DFT (r2SCAN) predicts that C1 (CaF2-type) NiSi2 with Cl substituted on Si sites at the Σ11 (113)[1-10] symmetric tilt grain boundary (substituting for Si 1.4 Å from the boundary plane, one solute atom per 0.72 nm²) (remark: not checked against measurements) has an impurity segregation energy with respect to a substitutional lattice site in bulk NiSi2 (negative if bound) of -0.85 eV. DFT (r2SCAN) predicts that Cl substituting for Si at the coincidence interface of Si-terminated NiSi2(111) with Ti-terminated TiN(111) (substituting on the most compressed Si site, one solute atom per 0.88 nm², matched at 7:12 surface cells, rotated by 10.9°, TiN strained by -2.8% and -2.8%) (remark: not checked against measurements; an idealized interface, with no sites tried inside the TiN; the solute relaxes over 1 Å off that site) has an impurity segregation energy with respect to a substitutional lattice site in bulk NiSi2 (negative if bound) of -0.90 eV.